{"compound": "Mg2Ta2O7", "space_group": "C2/m", "system": "-0.5% uniaxial strain along [100]", "method": "DFT (r2SCAN)", "longest Mg–neighbour distance in the first coordination sphere [Å]": 2.268, "mean ε_trans [%]": 0.234}
{"compound": "Au4Ag4Ge", "space_group": "I4/mmm", "system": "on the lattice of Au4Ag4Sn", "method": "DFT-PBEsol", "DOS within ~0.2 eV of EF [states/eV per atom]": 0.300}
{"compound": "InTlF6", "space_group": "R-3", "method": "ωB97X", "theoretical Eg [eV]": 9.67}
{"compound": "Sn4Ge2Se3Te3", "space_group": "P2/m", "system": "at 2 GPa", "method": "DFT (LDA)", "theoretical Eg [eV]": 0.00}